Computed values

## RuO₂ (ruthenium dioxide) in No. 136, C at a vacancy trap on the Ru sublattice
RPBE on rescaled r2SCAN geometries results
remark: not checked against measurements; run without spin, though r2SCAN would give the crystal moments
log10 of the vacancy concentration per host atom required to trap 50% of the C at 100 °C: -50.0
log10 of the vacancy concentration per host atom required to trap 50% of the C at 400 °C: -27.8
log10 of the vacancy concentration per host atom required to trap 50% of the C at 800 °C: -17.6

## IrO₂ (iridium oxide) in No. 136, C at a vacancy trap on the Ir sublattice
r2SCAN meta-GGA results
remark: not checked against measurements
log10 of the vacancy concentration per host atom required to trap 50% of the C at 100 °C: -72.5
log10 of the vacancy concentration per host atom required to trap 50% of the C at 400 °C: -40.2
log10 of the vacancy concentration per host atom required to trap 50% of the C at 800 °C: -25.1